Calculated properties

a-SiO₂ with a surface OH coverage of 4.1 per nm², reaction [C11H19O2]* + Mo(CO)6 → [C11H19O2]Mo(CO)5* + CO at a full inhibitor layer of 2,2,6,6-tetramethyl-3,5-heptanedione (enol) (bound by Hthd + OH* → C11H19O2* + H2O; 1.4 per nm²), lateral cell area: 1.45 nm² / rev-vdW-DF2//r2SCAN+rVV10 (remark: not checked against measurements; an unconfirmed saddle; one patch of a glass that a learned potential made; the reference layer relaxed to a lower form; the slab has a lower form) / ΔE‡ relative to the separated reactants: 1.59 eV / barrier height measured from the adsorbed state: 2.03 eV